DFT results

PBEsol with a finer k-mesh on r²SCAN+rVV10 geometries gives a Pca2_1 Hf0.5Zr0.5O2(001) ferroelectric capacitor with RuAl(110) top and bottom electrodes in short circuit (8 cation planes, ordered alloy, strained CsCl-type RuAl (film lattice), abrupt monodomain, P vs cubic fluorite, +1/2 N per outermost cation at the top interface, P toward the top interface) (remark: not checked against measurements; includes any change in the interface's reconstruction) an energy relative to the stoichiometric interface (N2 reference at 0 K, uncorrected) of -1.38 eV per N added.
r²SCAN+rVV10//rev-vdW-DF2 predicts that cyclo[CCCH2CH2CCCH2CH2]* on Ir(100) (remark: the same calculation in rev-vdW-DF2 missed its lab check) has an energy of formation from CH4(g) and H2(g) of 6.60 eV.